First-principles data

Task: estimate the HSE06 on r2SCAN geometries result for an O atom (bonded to 1 In, 1 Ga and 1 Zn; 3.63 Å from the defect) at interstitial H (charge -1; as H on metal; nearest metals Zn at 1.7 Å, Ga at 1.8 Å, Zn at 2.7 Å, Ga at 2.9 Å and Zn at 3.0 Å) in amorphous InGaZnO₄ (a-InGaZnO₄) (remark: such values missed their lab check; a learned potential made the glass; usually not the lowest form at this charge; the sign means little, as η is near 1).
Answer: ¹⁷O quadrupole coupling constant (C_Q) 5.66 MHz